Simulation summary

Compound	Symmetry	Case	Method	Result
V3MoCu4Al4	I4mm	-	DFT-PBEsol	longitudinal speed of sound in a polycrystal 6.381 km/s; transverse speed of sound in a polycrystal 3.488 km/s; elastic Debye temperature 488.8 K
trigonal Dy2CN2O2	P-3m1, trigonal	-	DFT-HSE06	calculated band gap 0.00 eV
Sn2STe	Pmn21	-	r²SCAN+rVV10	calculated band gap 0.64 eV
KTaO2	P63/mmc	-	DFT-PBEsol	lowest optical phonon at the zone centre (negative if imaginary) 54.29 cm⁻¹
beta-GaS	P63/mmc, hexagonal	-	DFT (LDA)	lowest optical phonon at the zone centre (negative if imaginary) 24.79 cm⁻¹
tetragonal ordered Hf0.5Zr0.5VSi	I4mm, tetragonal	lattice parameters set to HfZrNb2Si2 values	vdW-DF-cx	calculated band gap 0.00 eV
rhombohedral Ag2Pd3Sn2	R3m, rhombohedral	-	DFT-r2SCAN	density 10.01 g/cm³; mean distance to the nearest neighbour 2.716 Å; lattice constant a 4.503 Å; lattice constant c 21.90 Å; mean distance from the Ag site to its first shell of neighbours 2.979 Å
cubic TiIr3	Pm-3m, cubic	lattice parameters set to TiNi3 values	optB88-vdW	density of states within about 0.2 eV of the Fermi level 0.489 states/eV per atom; mean Fermi velocity 6.459 10⁵ m/s
kesterite Cu2ZnSnS4	-	biaxial ε∥ = -2.4%, (001) plane	PBEsol+D3(BJ)	energy relative to the unstrained cell 4.863 meV/atom; mean in-plane stress, positive in tension -2.120 GPa
rhombohedral ordered Cd0.75Hg0.25S0.5Se0.5	R3m, rhombohedral	-	DFT-PBEsol	calculated band gap 0.16 eV
monoclinic ZnBr3	C2, monoclinic	lattice parameters set to HgBr3 values	DFT-PBEsol	lowest optical phonon at the zone centre (negative if imaginary) 22.80 cm⁻¹; mean electronic relative permittivity 3.435; long-wavelength refractive index (mean over directions) 1.853
monoclinic CdGe2O2Br2	C2/m, monoclinic	-	rVV10	volume 21.2 Å³/atom